Calculated properties

| Formula | Symmetry | Functional | Result |
|---|---|---|---|
| rhombohedral Pt₃GaO₈ | R-3m | r²SCAN+rVV10 | mean Bader basin volume (Pt) 12.6 Å³; mean Bader basin volume (Ga) 7.6 Å³; mean Bader basin volume (O) 11.7 Å³ |
| triclinic Fr₂S₂O₇ | P-1 | r²SCAN | mean Bader charge (Fr) 0.95 e; mean Bader charge (S) 3.96 e; mean Bader charge (O) -1.40 e |
| cubic Fr₂AgAlCl₆ | Fm-3m | r²SCAN+rVV10 | electrons per atom (filled shells, Ag 4d) 9.9; band centre from the valence band top (filled shells, Ag 4d) -1.46 eV; electrons per atom (filled shells, Al 3p) 1.5; electrons per atom (filled shells, Cl 3p) 5.6; band centre from the valence band top (filled shells, Cl 3p) -1.78 eV |
| orthorhombic CaLaPd₁₀ | Pmmm | r²SCAN | plasma frequency 4.14 eV; rms Fermi velocity 3.54 ×10⁵ m/s; resistivity times mean free path 11.3 ×10⁻¹⁶ Ω m²; lowest plasma frequency 3.45 eV; highest plasma frequency 4.97 eV; resistivity times mean free path along best axis 7.41 ×10⁻¹⁶ Ω m² |